Relaxed structures from a DFT study of SiH(CH3)3 adsorbed on Ru(0001) precovered with 3.1 Me-amd per nm²

They can include metastable forms and reference structures, such as a clean host or a free molecule. Learned potentials proposed many of the starting structures, and made any amorphous part.

A slab (C23H55N10Ru100Si), relaxed in rev-vdW-DF2 with the first 50 atoms held:
189
Lattice="13.5531 0 0 -6.7765 11.7373 0 0 0 27.5" pbc="T T F"
Ru 0 1.565 6
Ru 2.711 1.565 6
Ru 5.421 1.565 6
Ru 8.132 1.565 6
Ru 10.842 1.565 6
Ru -1.355 3.912 6
Ru 1.355 3.912 6
Ru 4.066 3.912 6
Ru 6.777 3.912 6
Ru 9.487 3.912 6
Ru -2.711 6.26 6
Ru 0 6.26 6
Ru 2.711 6.26 6
Ru 5.421 6.26 6
Ru 8.132 6.26 6
Ru -4.066 8.607 6
Ru -1.355 8.607 6
Ru 1.355 8.607 6
Ru 4.066 8.607 6
Ru 6.776 8.607 6
Ru -5.421 10.955 6
Ru -2.711 10.955 6
Ru 0 10.955 6
Ru 2.711 10.955 6
Ru 5.421 10.955 6
Ru 1.355 0.782 8.138
Ru 4.066 0.782 8.138
Ru 6.777 0.782 8.138
Ru 9.487 0.782 8.138
Ru 12.198 0.782 8.138
Ru 0 3.13 8.138
Ru 2.711 3.13 8.138
Ru 5.421 3.13 8.138
Ru 8.132 3.13 8.138
Ru 10.843 3.13 8.138
Ru -1.355 5.477 8.138
Ru 1.355 5.477 8.138
Ru 4.066 5.477 8.138
Ru 6.777 5.477 8.138
Ru 9.487 5.477 8.138
Ru -2.711 7.825 8.138
Ru 0 7.825 8.138
Ru 2.711 7.825 8.138
Ru 5.421 7.825 8.138
Ru 8.132 7.825 8.138
Ru -4.066 10.172 8.138
Ru -1.355 10.172 8.138
Ru 1.355 10.172 8.138
Ru 4.066 10.172 8.138
Ru 6.777 10.172 8.138
Ru 0 1.556 10.262
Ru 2.714 1.575 10.293
Ru 5.419 1.567 10.283
Ru 8.132 1.563 10.265
Ru 10.84 1.56 10.268
Ru -1.362 3.903 10.264
Ru 1.35 3.913 10.275
Ru 4.067 3.896 10.275
Ru 6.771 3.916 10.277
Ru 9.487 3.912 10.267
Ru -2.728 6.273 10.267
Ru 0.012 6.259 10.271
Ru 2.697 6.261 10.269
Ru 5.428 6.263 10.267
Ru 8.133 6.266 10.274
Ru -4.069 8.605 10.297
Ru -1.363 8.605 10.276
Ru 1.348 8.599 10.265
Ru 4.068 8.607 10.274
Ru 6.777 8.606 10.278
Ru 5.413 10.948 10.279
Ru -5.421 10.955 10.274
Ru -2.712 10.965 10.287
Ru 0 10.956 10.266
Ru 2.717 10.952 10.283
Ru 1.35 0.783 12.307
Ru 6.805 0.776 12.302
Ru 12.209 0.794 12.301
Ru 8.155 3.149 12.308
Ru 10.811 3.139 12.306
Ru -1.386 5.439 12.288
Ru 9.475 5.448 12.319
Ru 4.104 5.511 12.295
Ru 6.784 5.479 12.316
Ru 2.69 7.799 12.309
Ru 5.396 7.792 12.315
Ru 1.348 10.142 12.299
Ru -4.058 10.198 12.317
Ru 4.065 0.818 12.415
Ru 9.49 0.766 12.411
Ru -0.028 3.108 12.388
Ru 5.439 3.124 12.403
Ru 2.642 3.169 12.369
Ru 1.383 5.453 12.379
Ru -2.66 7.834 12.386
Ru -0.018 7.807 12.367
Ru 8.118 7.834 12.415
Ru -1.328 10.171 12.384
Ru 4.027 10.156 12.396
Ru 6.795 10.17 12.388
N -1.392 7.708 14.226
N 2.016 4.408 14.255
H -1.811 5.612 14.29
H 3.972 5.26 14.359
N 9.585 0.566 14.51
N 4.009 1.113 14.506
N 5.464 2.929 14.498
N 0.009 3.266 14.475
N 8.005 8.035 14.504
N -1.028 9.99 14.458
N 6.965 10.113 14.469
N 3.704 10.155 14.476
H 12.469 0.019 14.582
H 6.342 0.257 14.593
H 7.082 4.248 14.621
H 4.727 8.328 14.625
H -4.012 11.174 14.635
H 11.781 2.199 14.654
H 9.101 2.592 14.691
H 8.756 6.089 14.693
C -1.401 6.428 14.939
C 0.998 3.922 15.044
C 3.078 5.086 15.002
C -1.018 8.785 14.992
C 7.587 9.138 15.14
C 3.172 11.184 15.149
C 4.681 2.068 15.161
C 4.076 8.97 15.242
C -0.374 11.069 15.19
C 6.476 11.276 15.191
C 3.202 0.198 15.301
C 9.116 1.686 15.318
C -1.107 2.803 15.29
C 6.298 3.839 15.28
H -0.398 6.131 15.281
C 8.562 6.97 15.326
H 0.692 10.845 15.35
H 0.487 0.294 15.356
H 2.76 6.077 15.371
H 3.19 8.361 15.511
H 8.087 1.527 15.694
H -1.707 3.645 15.682
H 5.732 4.702 15.683
H 2.365 0.717 15.806
H 3.449 4.478 15.843
H -2.101 6.435 15.795
H -4.029 7.26 15.79
H -0.78 2.174 16.139
H 6.804 3.333 16.12
H 7.866 6.658 16.13
H -2.987 11.404 16.073
H 9.778 1.891 16.178
H 4.631 9.214 16.166
H 6.019 11.019 16.164
H -0.851 11.27 16.166
H 0.467 7.997 16.323
C -0.496 8.537 16.386
C 1.029 4.156 16.537
C 7.851 9.27 16.626
C 2.979 11.069 16.65
C 4.585 2.149 16.673
H 9.711 4.473 16.689
H 1.364 5.175 16.775
H -4.685 8.923 16.863
H -0.326 9.466 16.937
H 2.677 10.051 16.928
H 8.989 0.022 17.016
H 3.585 1.864 17.024
H 4.801 3.158 17.043
H 1.732 3.463 17.031
H 0.043 4.009 16.987
H -1.183 7.911 16.971
H -5.789 10.305 16.969
H 5.303 1.461 17.154
H 7.153 8.653 17.218
H 3.915 11.292 17.193
Si 9.684 4.528 18.186
H 7.361 5.441 18.336
H -3.404 6.983 18.339
H -1.895 6.042 18.439
H 11.57 2.909 18.494
H 7.356 3.67 18.48
H 10.004 2.078 18.6
C 7.897 4.583 18.771
C -2.95 6.07 18.755
C 10.541 2.999 18.875
H 7.845 4.67 19.867
H -2.968 6.155 19.853
H 10.592 3.042 19.974

A slab (C23H55N10Ru100Si), relaxed in rev-vdW-DF2 with the first 50 atoms held:
189
Lattice="13.5531 0 0 -6.7765 11.7373 0 0 0 27.5" pbc="T T F"
Ru 0 1.565 6
Ru 2.711 1.565 6
Ru 5.421 1.565 6
Ru 8.132 1.565 6
Ru 10.842 1.565 6
Ru -1.355 3.912 6
Ru 1.355 3.912 6
Ru 4.066 3.912 6
Ru 6.777 3.912 6
Ru 9.487 3.912 6
Ru -2.711 6.26 6
Ru 0 6.26 6
Ru 2.711 6.26 6
Ru 5.421 6.26 6
Ru 8.132 6.26 6
Ru -4.066 8.607 6
Ru -1.355 8.607 6
Ru 1.355 8.607 6
Ru 4.066 8.607 6
Ru 6.776 8.607 6
Ru -5.421 10.955 6
Ru -2.711 10.955 6
Ru 0 10.955 6
Ru 2.711 10.955 6
Ru 5.421 10.955 6
Ru 1.355 0.782 8.138
Ru 4.066 0.782 8.138
Ru 6.777 0.782 8.138
Ru 9.487 0.782 8.138
Ru 12.198 0.782 8.138
Ru 0 3.13 8.138
Ru 2.711 3.13 8.138
Ru 5.421 3.13 8.138
Ru 8.132 3.13 8.138
Ru 10.843 3.13 8.138
Ru -1.355 5.477 8.138
Ru 1.355 5.477 8.138
Ru 4.066 5.477 8.138
Ru 6.777 5.477 8.138
Ru 9.487 5.477 8.138
Ru -2.711 7.825 8.138
Ru 0 7.825 8.138
Ru 2.711 7.825 8.138
Ru 5.421 7.825 8.138
Ru 8.132 7.825 8.138
Ru -4.066 10.172 8.138
Ru -1.355 10.172 8.138
Ru 1.355 10.172 8.138
Ru 4.066 10.172 8.138
Ru 6.777 10.172 8.138
Ru 0 1.556 10.262
Ru 2.714 1.575 10.293
Ru 5.42 1.567 10.283
Ru 8.132 1.563 10.265
Ru 10.84 1.559 10.268
Ru -1.362 3.903 10.264
Ru 1.351 3.913 10.274
Ru 4.068 3.896 10.275
Ru 6.771 3.916 10.277
Ru 9.487 3.911 10.267
Ru -2.728 6.273 10.267
Ru 0.012 6.26 10.271
Ru 2.697 6.262 10.269
Ru 5.428 6.263 10.267
Ru 8.133 6.266 10.273
Ru -4.069 8.604 10.297
Ru -1.363 8.605 10.276
Ru 1.348 8.6 10.265
Ru 4.068 8.608 10.274
Ru 6.777 8.606 10.279
Ru 5.413 10.949 10.28
Ru -5.422 10.955 10.274
Ru -2.712 10.964 10.286
Ru 0 10.955 10.266
Ru 2.717 10.952 10.283
Ru 1.35 0.783 12.307
Ru 6.805 0.776 12.303
Ru 12.21 0.794 12.301
Ru 8.155 3.15 12.307
Ru 10.811 3.139 12.306
Ru -1.385 5.439 12.287
Ru 9.476 5.447 12.318
Ru 4.104 5.511 12.295
Ru 6.784 5.479 12.316
Ru 2.691 7.8 12.309
Ru 5.396 7.793 12.316
Ru 1.349 10.142 12.3
Ru -4.058 10.197 12.317
Ru 4.066 0.818 12.414
Ru 9.49 0.769 12.413
Ru -0.027 3.109 12.387
Ru 5.439 3.123 12.405
Ru 2.643 3.169 12.368
Ru 1.383 5.453 12.377
Ru -2.66 7.832 12.386
Ru -0.017 7.807 12.367
Ru 8.119 7.832 12.415
Ru -1.328 10.17 12.385
Ru 4.027 10.159 12.397
Ru 6.796 10.169 12.388
N -1.4 7.704 14.229
N 2.019 4.41 14.252
H -1.805 5.606 14.288
H 3.963 5.295 14.354
N 9.584 0.577 14.515
N 4.013 1.105 14.503
N 5.46 2.928 14.501
N 0.014 3.268 14.475
N 8.012 8.028 14.506
N -1.035 9.986 14.46
N 6.966 10.104 14.47
N 3.697 10.164 14.478
H 12.468 0.009 14.587
H 6.344 0.249 14.594
H 11.767 2.228 14.646
H 7.079 4.241 14.63
H 4.721 8.338 14.632
H -3.987 11.15 14.631
H 9.097 2.602 14.694
H 8.771 6.087 14.693
C -1.398 6.422 14.939
C 1.008 3.915 15.043
C 3.076 5.096 14.998
C -1.031 8.782 14.996
C 7.593 9.131 15.14
C 4.678 2.063 15.161
C 4.062 8.976 15.244
C -0.379 11.063 15.193
C 3.161 11.191 15.151
C 6.474 11.263 15.195
C 3.204 0.189 15.295
C 9.101 1.695 15.32
C -1.1 2.799 15.291
C 6.285 3.845 15.284
H -0.393 6.131 15.277
C 8.57 6.963 15.33
H 0.485 0.281 15.365
H 2.744 6.078 15.38
H 0.684 10.833 15.36
H 3.174 8.366 15.503
H 8.065 1.535 15.674
H -1.675 3.639 15.726
H 5.716 4.716 15.663
H 2.352 0.706 15.774
H 3.463 4.486 15.829
H -2.095 6.421 15.799
H -4.025 7.258 15.799
H -0.769 2.137 16.111
H 6.776 3.351 16.141
H 7.873 6.647 16.13
H -2.994 11.414 16.087
H 9.743 1.899 16.197
H 4.606 9.219 16.175
H 6.015 11 16.166
H -0.861 11.269 16.166
H 0.451 8.016 16.345
C -0.523 8.538 16.396
C 1.057 4.139 16.536
C 7.862 9.268 16.625
C 2.952 11.062 16.648
C 4.572 2.144 16.672
H 1.282 5.191 16.77
H -4.678 8.913 16.863
H 2.607 10.052 16.907
H 8.989 0.04 17.023
H 3.576 1.842 17.02
H 4.771 3.155 17.042
H 1.854 3.534 16.998
H 0.112 3.877 17.02
H -1.204 7.895 16.971
H -0.378 9.467 16.953
H -5.766 10.306 16.961
H 5.299 1.469 17.158
H 7.159 8.663 17.223
H 3.891 11.234 17.2
H 0.974 0.904 17.779
H 11.53 1.7 18.089
H 5.607 10.393 18.586
C 1.127 1.015 18.865
H 1.514 2.029 19.046
H 1.904 0.298 19.17
C 11.735 1.886 19.154
H -1.517 2.94 19.257
C 5.753 10.674 19.64
H 10.792 1.753 19.705
Si 13.072 0.73 19.8
H 6.507 9.993 20.063
H 4.805 10.496 20.169
H -0.249 1.028 21.252

A slab (C23H55N10Ru100Si), relaxed in rev-vdW-DF2 with the first 50 atoms held:
189
Lattice="13.5531 0 0 -6.7765 11.7373 0 0 0 27.5" pbc="T T F"
Ru 0 1.565 6
Ru 2.711 1.565 6
Ru 5.421 1.565 6
Ru 8.132 1.565 6
Ru 10.842 1.565 6
Ru -1.355 3.912 6
Ru 1.355 3.912 6
Ru 4.066 3.912 6
Ru 6.777 3.912 6
Ru 9.487 3.912 6
Ru -2.711 6.26 6
Ru 0 6.26 6
Ru 2.711 6.26 6
Ru 5.421 6.26 6
Ru 8.132 6.26 6
Ru -4.066 8.607 6
Ru -1.355 8.607 6
Ru 1.355 8.607 6
Ru 4.066 8.607 6
Ru 6.776 8.607 6
Ru -5.421 10.955 6
Ru -2.711 10.955 6
Ru 0 10.955 6
Ru 2.711 10.955 6
Ru 5.421 10.955 6
Ru 1.355 0.782 8.138
Ru 4.066 0.782 8.138
Ru 6.777 0.782 8.138
Ru 9.487 0.782 8.138
Ru 12.198 0.782 8.138
Ru 0 3.13 8.138
Ru 2.711 3.13 8.138
Ru 5.421 3.13 8.138
Ru 8.132 3.13 8.138
Ru 10.843 3.13 8.138
Ru -1.355 5.477 8.138
Ru 1.355 5.477 8.138
Ru 4.066 5.477 8.138
Ru 6.777 5.477 8.138
Ru 9.487 5.477 8.138
Ru -2.711 7.825 8.138
Ru 0 7.825 8.138
Ru 2.711 7.825 8.138
Ru 5.421 7.825 8.138
Ru 8.132 7.825 8.138
Ru -4.066 10.172 8.138
Ru -1.355 10.172 8.138
Ru 1.355 10.172 8.138
Ru 4.066 10.172 8.138
Ru 6.777 10.172 8.138
Ru 0 1.556 10.262
Ru 2.714 1.575 10.292
Ru 5.42 1.567 10.284
Ru 8.132 1.563 10.265
Ru 10.84 1.559 10.269
Ru -1.362 3.903 10.264
Ru 1.351 3.912 10.274
Ru 4.068 3.896 10.275
Ru 6.771 3.916 10.278
Ru 9.487 3.911 10.268
Ru -2.728 6.273 10.267
Ru 0.011 6.26 10.27
Ru 2.697 6.261 10.268
Ru 5.428 6.263 10.267
Ru 8.133 6.266 10.274
Ru -4.069 8.604 10.297
Ru -1.363 8.605 10.276
Ru 1.348 8.6 10.265
Ru 4.068 8.608 10.274
Ru 6.777 8.606 10.278
Ru 5.413 10.949 10.278
Ru -5.421 10.955 10.274
Ru -2.712 10.964 10.286
Ru 0 10.956 10.266
Ru 2.716 10.952 10.284
Ru 1.351 0.783 12.307
Ru 6.806 0.776 12.303
Ru 12.21 0.794 12.301
Ru 8.155 3.15 12.308
Ru 10.811 3.14 12.306
Ru -1.385 5.439 12.287
Ru 9.476 5.448 12.319
Ru 4.105 5.511 12.295
Ru 6.784 5.478 12.317
Ru 2.691 7.8 12.309
Ru 5.397 7.792 12.315
Ru 1.349 10.142 12.3
Ru -4.058 10.197 12.316
Ru 4.065 0.816 12.412
Ru 9.49 0.768 12.416
Ru -0.027 3.109 12.388
Ru 5.439 3.122 12.407
Ru 2.643 3.169 12.368
Ru 1.384 5.453 12.376
Ru -2.66 7.833 12.387
Ru -0.017 7.808 12.367
Ru 8.119 7.832 12.416
Ru -1.327 10.171 12.384
Ru 4.027 10.158 12.396
Ru 6.795 10.168 12.384
N 2.022 4.411 14.248
N -1.398 7.71 14.23
H -1.806 5.613 14.29
H 3.979 5.265 14.351
N 9.594 0.574 14.52
N 4.008 1.098 14.501
N 5.455 2.922 14.504
N 0.014 3.272 14.476
N 8.007 8.033 14.506
N -1.028 9.991 14.459
N 6.963 10.109 14.46
N 3.704 10.16 14.477
H 12.454 0.006 14.581
H 6.35 0.256 14.592
H 7.081 4.225 14.638
H 4.714 8.325 14.623
H -3.984 11.137 14.629
H 11.78 2.215 14.655
H 9.099 2.597 14.697
H 8.743 6.085 14.701
C -1.398 6.429 14.941
C 1.005 3.928 15.039
C 3.083 5.094 14.992
C -1.024 8.787 14.995
C 7.589 9.139 15.136
C 4.666 2.06 15.161
C 4.072 8.973 15.242
C -0.373 11.07 15.191
C 3.177 11.19 15.154
C 6.476 11.275 15.18
C 3.202 0.179 15.293
H 0.484 0.3 15.326
C 9.118 1.693 15.327
C -1.1 2.807 15.294
C 6.282 3.834 15.29
H -0.393 6.137 15.28
C 8.557 6.967 15.335
H 2.763 6.086 15.356
H 0.691 10.841 15.359
H 3.183 8.371 15.519
H 8.088 1.529 15.699
H -1.69 3.65 15.701
H 5.718 4.709 15.667
H 2.349 0.688 15.776
H 3.454 4.49 15.836
H -2.096 6.429 15.8
H -4.032 7.253 15.795
H -0.768 2.167 16.131
H 6.767 3.336 16.149
H 7.86 6.665 16.141
H -2.991 11.405 16.083
H 9.774 1.906 16.192
H 4.634 9.214 16.163
H 6.041 11.023 16.164
H -0.855 11.276 16.165
H 0.467 8.025 16.335
C -0.508 8.542 16.392
C 1.041 4.178 16.529
C 7.85 9.291 16.62
C 4.537 2.145 16.67
C 2.991 11.062 16.654
H 1.324 5.217 16.75
H -4.724 8.869 16.885
H -0.365 9.472 16.949
H 2.619 10.061 16.914
H -5.708 10.342 16.926
H 9.057 0.059 17.047
H 3.519 1.892 16.994
H 4.777 3.146 17.046
H 1.786 3.53 17.018
H 0.069 3.983 16.992
H -1.184 7.896 16.969
H 5.218 1.433 17.17
H 7.093 8.756 17.222
H 3.948 11.198 17.189
H 0.901 1.065 17.705
H 11.579 1.383 18.594
H -1.232 2.983 18.808
Si 0.458 1.159 19.135
C 12.306 1.952 19.194
H 6.426 10.54 19.323
H 1.764 3.227 19.655
H -5.418 10.657 19.791
C -6.393 11.162 19.857
H 2.717 1.77 20.008
C 1.71 2.209 20.067
H 11.93 1.988 20.229
H 6.867 11.193 20.918
H 1.443 2.293 21.132
